| Crystal | System | Method | Remark | Result |
|---|---|---|---|---|
| slab model of the orthorhombic Pca21 HfO2 (101) surface (free-standing, 8 cation layers) | polar axis c, with 3 HCl taken up on each face per 36 Å² cell, faces named by its polarization as cut | r2SCAN+rVV10 | not checked against measurements; the film left that phase as it relaxed, and what it became depends on the search | mean bond length in cation layer 1 (counted from the polarization's positive face) 2.231 Å; mean bond length in cation layer 2 (counted from the polarization's positive face) 2.106 Å; mean bond length in cation layer 3 (counted from the polarization's positive face) 2.096 Å; mean bond length in cation layer 4 (counted from the polarization's positive face) 2.098 Å; mean bond length in cation layer 5 (counted from the polarization's positive face) 2.096 Å; mean bond length in cation layer 6 (counted from the polarization's positive face) 2.090 Å |
| freestanding ZrO2 membrane with (210) faces and 7 cation layers, derived from the antipolar orthorhombic Pbca polymorph | indexed on a 10.1 × 5.3 × 5.1 Å cell, bare | r2SCAN+rVV10 | not checked against measurements | mean bond length in cation layer 1 (counted from the face with the higher vacuum level) 2.051 Å; mean bond length in cation layer 2 (counted from the face with the higher vacuum level) 2.152 Å; mean bond length in cation layer 3 (counted from the face with the higher vacuum level) 2.151 Å; mean bond length in cation layer 4 (counted from the face with the higher vacuum level) 2.150 Å; mean bond length in cation layer 5 (counted from the face with the higher vacuum level) 2.147 Å; mean bond length in cation layer 6 (counted from the face with the higher vacuum level) 2.146 Å |